r2SCAN predicts that AgBrInP in P2/m has a ΔH_f of -0.3 eV atom⁻¹.